Calculated properties

formula  space group  case  functional  remark  substitution energy [eV]
K₃Ta₂PbO₉ (potassium tantalum lead oxide)  #164  Ba(K) defect (site 1 of 2), 1/6 substitution  DFT (PBEsol)  -  -4.59
wurtzite-stannite Cu2ZnGeS4  Pmn21  Sn substituting for Ge, 1 in 4  PBEsol+D3  doubtful: it includes the strain energy of another functional's geometry  0.12
BaNb₇O₉ (barium niobium oxide)  #123  Zn(Nb) defect (site 3 of 3), 1/14 substitution  DFT (PBEsol)  -  2.56
gamma AlTi  -  In(Ti) defect, 1/16 substitution  r2SCAN+SOC  doubtful: it includes the strain energy of another functional's geometry  1.05
cubic SnTe  -  Hf(Sn) defect, 1/16 substitution  DFT (r2SCAN)  -  0.39
Al₅O₁₂Y₃ garnet  -  Sc(Y) defect, 1/12 substitution  hybrid DFT (HSE06)  -  0.62
zincblende MgSe  -  Ca(Mg) defect, 1/27 substitution  hybrid DFT (HSE06)  doubtful: it includes the strain energy of another functional's geometry  -0.79
KSr₂Nb₃O₉ (potassium strontium niobium oxide)  #164  Ca(Sr) defect, 1/4 substitution  DFT (PBEsol)  -  0.47
FeGa₄Al intermetallic  #140  Cd(Al) defect, 1/4 substitution  hybrid DFT (HSE06)  doubtful  0.66
KInO₂ (potassium indium oxide)  #166  Si(In) defect, 1/7 substitution  hybrid DFT (HSE06)  doubtful: it includes the strain energy of another functional's geometry  -0.12
BaSc₂Te₄ (barium scandium telluride)  #63  Cd(Sc) defect, 1/8 substitution  PET-OMAD-S+D3(BJ) (machine-learned potential)  -  3.00
La₂Pd₃AuSb₄ (lanthanum palladium gold antimonide)  #21  Si(Sb) defect (site 2 of 3), 1/12 substitution  DFT (r2SCAN)  -  -0.06
weberite-type Gd₃O₇Ta  #20  F(O) defect (site 3 of 5), 1/28 substitution  SevenNet-0+D3(BJ) (machine-learned potential)  -  -0.11
4H-ZnS  P63mc  Te substituting for S (site 1 of 2), 1 in 16  DFT (LDA)  -  1.62
Pt2Ni2GeSi  P4mm  Co substituting for Ni, 1 in 8  DFT (PBEsol)  -  0.19
Sr₅O₄ (strontium oxide)  #87  Ba(Sr) defect (5-fold site), 1/20 substitution  r2SCAN+D3(BJ)  -  0.57
Sc₆ZnTe₂ (scandium zinc telluride)  #189  Ti(Sc) defect (12-fold site), 1/18 substitution  DFT (r2SCAN)  -  0.38
Cd₃SSe₅Zn₃  #156  In(Cd) defect (site 3 of 3), 1/9 substitution  DFT (PBEsol)  -  0.88
NbPd₉Ag₂ intermetallic  #123  Cd(Ag) defect, 1/4 substitution  DFT (PBEsol)  -  -0.94
La₆AuAg intermetallic  #12  Pt(Ag) defect, 1/4 substitution  SevenNet-0 (machine-learned potential)  doubtful: it relaxed to a cell whose proportions differ from the given one's by over 8%  -1.92
La2Rh5B4  Fmmm  Pt substituting for Rh (site 1 of 3), 1 in 15  hybrid DFT (HSE06)  -  0.34
K₅LiSb₂ (potassium lithium antimonide)  #166  Zn(Li) defect, 1/4 substitution  SevenNet-0 (machine-learned potential)  -  0.00
HfRh₆Sn intermetallic  #123  Bi(Sn) defect, 1/4 substitution  BEEF-vdW  doubtful: it includes the strain energy of another functional's geometry  0.90
AlB2-type Si₂Y  -  Sn(Si) defect, 1/16 substitution  hybrid DFT (HSE06)  doubtful: it includes the strain energy of another functional's geometry  1.06
Mg₃V₂O₈ (magnesium vanadium oxide)  #64  Nb(V) defect, 1/4 substitution  DFT (r2SCAN)  -  -0.75
Cu₂BiO₄ (copper bismuth oxide)  #15  Te(Bi) defect, 1/4 substitution  DFT (r2SCAN)  -  1.13
HfSSe₅Zr₂  #156  Cl(Se) defect (site 3 of 5), 1/20 substitution  SevenNet-l3i5 (machine-learned potential)  doubtful: it includes the strain energy of another functional's geometry  -0.59
LiCd₂InTe₄ (lithium cadmium indium telluride)  #121  Mg(In) defect, 1/4 substitution  mBEEF  doubtful: it includes the strain energy of another functional's geometry  0.06
CaGe2P2  R-3m  Sn substituting for Ge, 1 in 14  r2SCAN+rVV10  -  -0.16
BeHfSi  P63/mmc  Ga substituting for Si, 1 in 24  hybrid DFT (HSE06)  doubtful  0.58
SrAgZn₂In intermetallic  #5  Li(Ag) defect, 1/5 substitution  r2SCAN+SOC  doubtful: it includes the strain energy of another functional's geometry  0.19
MgRh6Si4  P-6m2  As substituting for Si (9-fold site), 1 in 12  PET-OMAD-S (machine-learned potential)  -  1.23